First-principles data

monoclinic Cs2GeS3 in C2/m, No. 12
functional: hybrid DFT (HSE06)
calculated smallest direct gap: 3.65 eV
calculated E_g^SOC: 3.55 eV

Tl2AcNpSe4 in P2/m
functional: hybrid DFT (HSE06)
calculated smallest direct gap: 2.19 eV

trigonal TlCuGa2Br8 in P-3, No. 147
functional: hybrid DFT (HSE06)
calculated smallest direct gap: 3.19 eV
calculated E_g^SOC: 3.15 eV
calculated minimum direct band gap with spin-orbit coupling: 3.15 eV

UO2(HSO4)2 in P21/c
functional: hybrid DFT (HSE06)
calculated smallest direct gap: 4.86 eV
calculated E_g^SOC: 4.50 eV
calculated minimum direct band gap with spin-orbit coupling: 4.50 eV